Simulation summary

r2SCAN predicts that orthorhombic Rh$_5$W$_3$ [Amm2] (external pressure of 3 GPa) has a first-shell W bond distance (max.) of 2.799 angstrom and a relative volume variation of -0.942 %.